Calculated properties

crystal	symmetry	functional	elastic stiffness constant C$_{44}$ [GPa]	elastic stiffness constant C$_{55}$ [GPa]	elastic stiffness constant C$_{66}$ [GPa]	elastic stiffness constant C$_{14}$ [GPa]	elastic stiffness constant C$_{15}$ [GPa]	elastic stiffness constant C$_{16}$ [GPa]
triclinic nickel titanium trioxide	P1	r²SCAN+U	87.4	85.1	92.5	14.4	-2.9	6.3